PBEsol predicts that SrCdBiF [P4/nmm] (-1% uniaxial strain along [110]) has a min. optical phonon freq. at Γ (imag. as negative) of 38.20 cm-1.
WC gives PbO2 [P42/mnm] (on the lattice of SnO2) (remark: doubtful: the gap is so narrow that the bands may be crossed or inverted) a theoretical lowest direct bandgap of 0.423 eV.
BLYP gives cubic Laves phase NbCo2 (+3% biaxial strain in the (001) plane) a DOS near E_F (about ±0.2 eV) of 1.834 states/eV per atom, an energy relative to the unstrained structure of 20.91 meV/atom and an average in-plane stress (σ_xx + σ_yy)/2 (tensile > 0) of 8.157 GPa.
MACE-MPA-0+D3(BJ) (machine-learned potential) gives BaMgO2 [P4/nmm] a min. optical phonon freq. at Γ (imag. as negative) of 79.32 cm-1.
WC predicts that AlB4Sb5 [R3m] (remark: doubtful: it includes the strain energy of another functional's geometry) has an E_form of 0.39 eV per atom.
SOGGA11 gives CaRuGa2 [P4/mmm] a bulk modulus of 76 GPa.
mBEEF gives Pb2CdTeO6 [Fm-3m] (remark: doubtful) a harmonic average of the effective mass of holes over crystal directions of 1.840 mₑ.
vdW-DF2 predicts that K2PtF6 [Fm-3m] has a bulk modulus of 28 GPa.
PBEsol gives AlY4Ga3 [P4/mmm] an electron-phonon resistivity at 300 K of 21.5 uOhm cm.
r2SCAN predicts that Al4AsSb3 [Pmm2] has an average volume per atom of 27.7 A^3/atom.
PBEsol predicts that LiHfIrSi [F-43m] has a theoretical band gap of 1.73 eV.
optB86b-vdW gives B4P2AsSb [P-4m2] a min. optical phonon freq. at Γ (imag. as negative) of 125.2 cm-1.